First-principles data

rutile tin dioxide (P4$_2$/mnm), Fe$_{Sn}$ center, charge +1, 3 unpaired electrons | r²SCAN | on-site force constant of Fe (softest direction): 19.1 eV/Å² | on-site force constant of Fe (intermediate direction): 20.9 eV/Å² | on-site force constant of Fe (stiffest direction): 29.1 eV/Å²
bare TiN(100), surface N atom (bonded to 5 Ti, and to Si of the adsorbate; 0.2 Å above the adsorbate-free surface's top heavy atom) beside reacted SiMe3Cl (split into C3H9Si (on N and Ti) and Cl (on Ti)), coverage 0.86 per nm² | RPBE ΔSCF on r2SCAN+rVV10 geometries (remark: its lab check passed, but had no case like this; other products may be lower) | core-level N 1s binding energy (from the Fermi level, calibrated to one measured line): 397.54 eV | core-level N 1s binding-energy shift (relative to the substrate's own line): 0.32 eV
gas-phase reaction ReCl(CO)5 → ReCl(CO)4 + CO | ωB97M(2)//PBE0-D3(BJ) (remark: not checked against measurements) | bond dissociation enthalpy at 298 K: 129.8 kJ/mol
monoclinic gallium oxide, N$_{i}$ center, in its lowest form at each charge | DD-r2SCAN (remark: not checked against measurements) | relaxation volume (charge 0): 10.2 Å³
Ru (0001), bare, reaction HfCp(OMe)3 → C8H13HfO3* + H* (by C-H scission; HfCp(OMe)3 = (cyclopentadienyl)trimethoxohafnium) at a full inhibitor layer of aniline (bound by aniline → C6H6N* + ½ H2; 1.9 per nm²), 1.57 nm² cell | r2SCAN+rVV10 | reacting C-H distance at the transition state: 1.43 Å | reacting H-Ru distance at the transition state: 1.68 Å | reacting C-Ru distance at the transition state: 2.10 Å
one rhodium atom on a free-standing, defect-free hexagonal BN monolayer | RPBE on r2SCAN+rVV10 geometries (remark: the same calculation in r2SCAN+rVV10 missed its lab check) | binding energy (at its deepest site, against the free atom, positive if bound): 0.59 eV | energy relative to the free atom (at the transition state for passing through): 4.60 eV
silicon-I, H$_{i}$–N$_{i}$ pair, in its lowest form at each charge | HSE06 | lowest principal value of the elastic dipole (positive if it expands the crystal) (charge 0): 2.8 eV | middle principal value of the elastic dipole (positive if it expands the crystal) (charge 0): 3.1 eV | highest principal value of the elastic dipole (positive if it expands the crystal) (charge 0): 19.6 eV
aniline adsorbed on a free monolayer of h-BN, coverage 0.74 per nm², intact | RPBE-D3//r2SCAN+rVV10 (remark: not checked against measurements) | adsorption energy (negative if bound): -0.51 eV
reaction Al(CH3)2(Cp)* → Al(CH3)2* + (Cp)* on Al/Sc-terminated Al3Sc(111) | r2SCAN+rVV10//rev-vdW-DF2 (remark: the same calculation in rev-vdW-DF2 missed its lab check) | activation barrier from the adsorbed reactant: 0.19 eV | energy of the transition state relative to the gas-phase reactant: -1.23 eV
amorphous InGaZnO4 (cooled at 270 K/ps), O atom (neighbours Ga at 1.96 Å (which has 4 O), Zn at 2.04 Å (4 O), Zn at 2.05 Å (4 O), In at 2.12 Å (5 O); 2.32 Å from the defect) at an O vacancy (charge +2; the missing O was bonded to 2 In and 1 Zn; nearest metals Zn at 2.0 Å, In at 2.5 Å, In at 2.6 Å, Zn at 2.8 Å and Zn at 3.0 Å) | r2SCAN with a full core hole (remark: such values missed their lab check; a learned potential made the glass; includes a lasting rearrangement of the glass) | shift of the onset of the O K-edge absorption (relative to the same atom without the defect): 0.03 eV | shift of the centroid of the O K-edge absorption (relative to the same atom without the defect): -0.35 eV
amorphous InGaZnO_x (In/Ga/Zn molar ratio 2/1/1), O atom (bonded to 2 In, 1 Ga and 1 Zn at 1.92 to 2.27 Å), defect-free, quenched sample 1 | r²SCAN (remark: such values missed their lab check; a learned potential made the glass) | quadrupole coupling C_Q of ¹⁷O: -2.80 MHz | field-gradient asymmetry η: 0.31
CO$_2$ adsorbed on Rh(111) already carrying 9.9 CO adsorbates per square nanometre, 1.01 nm² cell | RPBE//rev-vdW-DF2 (remark: the same calculation in rev-vdW-DF2 missed its lab check on clean surfaces) | adsorption energy (negative if bound): 0.43 eV | change in adsorption energy from the clean surface (positive if weaker): 0.32 eV